Tl2Cu2SiSe4 [Ibam] | r2SCAN+rVV10 | bulk modulus K: 40 GPa
TlPaS3 [Pm-3m] | r2SCAN+rVV10 | bulk modulus K: 72 GPa